First-principles data

- BeCu2SnTe4 (I-4), uniaxial strain ∥ [100]: -1.6%: r²SCAN mean atomic volume 26.9 Å^3/atom